Simulation summary

[r²SCAN+rVV10] unsupported 8-cation-layer Hf0.5Zr0.5O2 (111) slab cleaved from the monoclinic P21/c phase, alternating planes of hafnium and zirconium, lateral lattice allowed to relax, areas as originally cut, pristine surfaces (remark: not checked against measurements; the k-mesh can miss a band edge): E_EA from the bulk CB edge on the high-vacuum-level side of the film = 3.05 eV, depth of the bulk conduction band minimum below vacuum on the lower-vacuum-level side = 3.01 eV
[r²SCAN] wurtzite AlN with Li on 12.5% of the cation sites and Hf on 25% of the cation sites, stress-free, one quasi-random Al30Hf12Li6N48 cell, single domain (remark: not checked against measurements): elastic modulus C11 = 279 GPa, elastic modulus C12 = 128 GPa, elastic modulus C13 = 120 GPa, elastic modulus C33 = 161 GPa, elastic modulus C44 = 103 GPa
[ωB97M-V//ωB97X-D3(BJ)] gaseous Cu(NMe3), name: (trimethylamine)copper (remark: not checked against measurements): adiabatic electron affinity EA_ad (anion fragments into a weakly bound complex) = 0.67 eV
[ωB97M-V/C-PCM//B3LYP-D4] aqueous reaction with reactants CH3C(O)OOH and SiH(OH)(GeH3)(SiH3) and products CH3COOH and Si(OH)2(GeH3)(SiH3), solutes in molecular (undissociated) form, 1 M in pure water, implicit solvation only (remark: checked against only a few measurements): ΔG_rxn at 25 °C = -431.9 kJ/mol